Computed values

When oxygen vacancy near the SiO2/Si(111) interface (2.5 Å into the amorphous SiO2 from interface 2, at a site bonded to 2 Si) is calculated with HSE06 hybrid DFT (remark: one site in one model; a metastable level; the carrier is trapped on other atoms nearby; its rebonding leaves an atom further out short of a bond; the defect moves or rebonds away from this site; this method missed its lab check), the (+2/+1) charge transition level above the Si VBM is 0.48 eV and the thermodynamic transition level (+2/+1), energy below the conduction band minimum of Si is 0.65 eV. When Pt-for-Si substitution near the Si3N4/Si(001) interface (3.9 Å into the Si from interface 1) is calculated with r2SCAN meta-GGA (remark: one site in one model; one charge is only metastable), the (+2/+1) charge transition level above the Si VBM is -0.52 eV, the (+1/0) charge transition level above the Si VBM is -0.06 eV and the (-1/-2) charge transition level above the Si VBM is 1.12 eV.